Simulation summary

Measurements on La2Mo3O12 (tetragonal) find a density of 4.77 g/cm³ (289 K). Calculations on La2Mo3O12 (P-421m) with r2SCAN yield a calculated density of 3.90 g/cc, an E_compound − E_competing phases of 16 meV per atom and an atomization energy per atom of 6.18 eV/atom.